TiSi2O6 [C2/c]; DD-r2SCANH; computed electronic band gap 6.82 eV
AgMn12Se12At [P1]; HSE; computed electronic band gap 2.67 eV